Computed values

two-step (AB) thermal ALD of Rh on single-crystal Rh(111), A = RhH(PF3)4, B = O2, doses: 10 Pa for 2 s then 100 Pa for 10 s, with 5 s purges; a mean-field microkinetic model on optB88-vdW//rev-vdW-DF2 (worse than guessing on published processes) (remark: this model missed its lab check; no growth of Rh, with solid RhO2 favoured; that may be false, as this functional puts deposition too far uphill; the precursor alone deposits more if its residues can form a compound); net per-cycle Rh growth at 300 °C: 0.029 atoms/nm²; net per-cycle Rh growth at 400 °C: 0.027 atoms/nm²